DFT results

Li<sub>5</sub>SbO<sub>5</sub> (space group C2/m, No. 12), +1.5% [001] uniaxial strain
functional: PBE
energy relative to the unstrained cell: 1.226 meV/atom
uniaxial stress, positive in tension: 2.425 GPa

β-GaN, +0.8% [001] uniaxial strain
functional: revPBE+D3
energy relative to the unstrained cell: 0.308 meV/atom
uniaxial stress, positive in tension: 1.256 GPa